{"formula": "diamond-cubic Ge", "sg": "Fd-3m", "case": "I on Ge's site, charge +1", "xc": "DFT (PBEsol)", "remark": "rough, as its electronic state depends on the k-points; the host's gap nearly or wholly closes in this functional; the force constants are rough", "k_stretch(I–Ge) for the 4 nearest Ge atoms [eV/Å²]": 1.6}